First-principles data

Calculations on Au substituting for Ag (site 2 of 5) in Ag5CuSn2 [Pm] (under +0.8% of biaxial strain in the (001) plane (on the ordered crystal's own axes), 10% Au) with DFT-PBEsol yield a near-Fermi-level density of states (DOS, window half-width ≈ 0.4 eV) of 0.265 states/eV per atom.